Simulation summary

* Cu3GaPt2 (space group Pmm2, orthorhombic): r²SCAN absorption of a small sphere in water (400 to 700 nm) 19 μm²/μm³, absorption of a small sphere in water (700 to 1350 nm) 5.1 μm²/μm³
* Al3LaRhSi2Y2 (space group Amm2, orthorhombic): r²SCAN absorption of a small sphere in water (400 to 700 nm) 11 μm²/μm³, absorption of a small sphere in water (700 to 1350 nm) 3.7 μm²/μm³
* Ir4SnY5 (space group P4/mmm, tetragonal): r²SCAN absorption of a small sphere in water (400 to 700 nm) 21 μm²/μm³, absorption of a small sphere in water (700 to 1350 nm) 4.6 μm²/μm³
* AgCoLa2N (space group P4/mmm, tetragonal): r²SCAN absorption of a small sphere in water (400 to 700 nm) 23 μm²/μm³, absorption of a small sphere in water (700 to 1350 nm) 7.0 μm²/μm³
* Ag2Ga2Sr (space group P4/nmm, tetragonal): r²SCAN absorption of a small sphere in water (400 to 700 nm) 31 μm²/μm³, absorption of a small sphere in water (700 to 1350 nm) 3.6 μm²/μm³
* ordered Ag3Ga0.5Al0.5 (space group R-3, rhombohedral): r²SCAN absorption of a small sphere in water (400 to 700 nm) 17 μm²/μm³, absorption of a small sphere in water (700 to 1350 nm) 2.9 μm²/μm³
* Au4Ca2MgSn3 (space group P-4m2, tetragonal): r²SCAN absorption of a small sphere in water (400 to 700 nm) 19 μm²/μm³, absorption of a small sphere in water (700 to 1350 nm) 7.3 μm²/μm³
* NbRu2Zn (space group P4/mmm, tetragonal): r²SCAN absorption of a small sphere in water (400 to 700 nm) 7.6 μm²/μm³, absorption of a small sphere in water (700 to 1350 nm) 4.6 μm²/μm³
* CrV2Zn (space group P4/mmm, tetragonal): r²SCAN absorption of a small sphere in water (400 to 700 nm) 8.9 μm²/μm³, absorption of a small sphere in water (700 to 1350 nm) 2.9 μm²/μm³
* CaCuGa6 (space group P4/mmm): r²SCAN absorption of a small sphere in water (400 to 700 nm) 10 μm²/μm³, absorption of a small sphere in water (700 to 1350 nm) 4.6 μm²/μm³
* CuPd7Sb2 (space group I4/mmm, tetragonal): r²SCAN absorption of a small sphere in water (400 to 700 nm) 19 μm²/μm³, absorption of a small sphere in water (700 to 1350 nm) 5.3 μm²/μm³
* BiNiY (space group P63mc, hexagonal): r²SCAN absorption of a small sphere in water (400 to 700 nm) 12 μm²/μm³, absorption of a small sphere in water (700 to 1350 nm) 2.7 μm²/μm³
* Ag4Al2Y3 (space group C2/m, monoclinic): r²SCAN absorption of a small sphere in water (400 to 700 nm) 31 μm²/μm³, absorption of a small sphere in water (700 to 1350 nm) 5.2 μm²/μm³
* Co3MnN4 (space group I-42m, tetragonal): r²SCAN absorption of a small sphere in water (400 to 700 nm) 16 μm²/μm³, absorption of a small sphere in water (700 to 1350 nm) 4.5 μm²/μm³
* CuInTb (space group P-62m, hexagonal): r²SCAN absorption of a small sphere in water (400 to 700 nm) 16 μm²/μm³, absorption of a small sphere in water (700 to 1350 nm) 5.0 μm²/μm³
* Nb4Pd2Ta5 (space group C2/m, monoclinic): r²SCAN absorption of a small sphere in water (400 to 700 nm) 13 μm²/μm³, absorption of a small sphere in water (700 to 1350 nm) 3.3 μm²/μm³
* Ti2VMo5 (space group I4/mmm): r²SCAN absorption of a small sphere in water (400 to 700 nm) 11 μm²/μm³, absorption of a small sphere in water (700 to 1350 nm) 4.0 μm²/μm³
* Ga2IrZn8 (space group C2/m, monoclinic): r²SCAN absorption of a small sphere in water (400 to 700 nm) 9.5 μm²/μm³, absorption of a small sphere in water (700 to 1350 nm) 4.1 μm²/μm³
* Ac5Al5Tl (space group P-6m2, hexagonal): r²SCAN absorption of a small sphere in water (400 to 700 nm) 12 μm²/μm³, absorption of a small sphere in water (700 to 1350 nm) 3.9 μm²/μm³
* C3Gd2Mo2 (space group C2/m, monoclinic): r²SCAN absorption of a small sphere in water (400 to 700 nm) 17 μm²/μm³, absorption of a small sphere in water (700 to 1350 nm) 6.0 μm²/μm³
* Sc2Au3In (space group P-3m1): r²SCAN absorption of a small sphere in water (400 to 700 nm) 20 μm²/μm³, absorption of a small sphere in water (700 to 1350 nm) 5.3 μm²/μm³
* Sr2MgAg2 (space group C2/m): r²SCAN absorption of a small sphere in water (400 to 700 nm) 41 μm²/μm³, absorption of a small sphere in water (700 to 1350 nm) 4.4 μm²/μm³
* BInNb2 (space group P63/mmc, hexagonal): r²SCAN absorption of a small sphere in water (400 to 700 nm) 9.5 μm²/μm³, absorption of a small sphere in water (700 to 1350 nm) 5.1 μm²/μm³
* NiRh2ZnC (space group P4/mmm): r²SCAN absorption of a small sphere in water (400 to 700 nm) 17 μm²/μm³, absorption of a small sphere in water (700 to 1350 nm) 3.7 μm²/μm³
* Fe3Ni (space group I4/mmm, tetragonal): r²SCAN absorption of a small sphere in water (400 to 700 nm) 16 μm²/μm³, absorption of a small sphere in water (700 to 1350 nm) 5.2 μm²/μm³
* CaGe2Pt2 (space group C2/m, monoclinic): r²SCAN absorption of a small sphere in water (400 to 700 nm) 19 μm²/μm³, absorption of a small sphere in water (700 to 1350 nm) 7.1 μm²/μm³
* MnNbPd6 (space group P4/mmm, tetragonal): r²SCAN absorption of a small sphere in water (400 to 700 nm) 8.9 μm²/μm³, absorption of a small sphere in water (700 to 1350 nm) 2.3 μm²/μm³
* Bi4CaIn3 (space group C2/m, monoclinic): r2SCAN+rVV10 absorption of a small sphere in water (400 to 700 nm) 9.5 μm²/μm³, absorption of a small sphere in water (700 to 1350 nm) 2.6 μm²/μm³
* MoMn4Zn (space group F-43m): r²SCAN absorption of a small sphere in water (400 to 700 nm) 10 μm²/μm³, absorption of a small sphere in water (700 to 1350 nm) 2.8 μm²/μm³
* Hf3Rh4Si4 (space group Immm, orthorhombic): r²SCAN absorption of a small sphere in water (400 to 700 nm) 13 μm²/μm³, absorption of a small sphere in water (700 to 1350 nm) 5.0 μm²/μm³
* ordered MoTe1.5Se0.5 (space group Pm, monoclinic): r2SCAN+rVV10 absorption of a small sphere in water (400 to 700 nm) 6.4 μm²/μm³, absorption of a small sphere in water (700 to 1350 nm) 3.6 μm²/μm³
* Ni4ScSi4Zr2 (space group Immm, orthorhombic): r²SCAN absorption of a small sphere in water (400 to 700 nm) 13 μm²/μm³, absorption of a small sphere in water (700 to 1350 nm) 4.1 μm²/μm³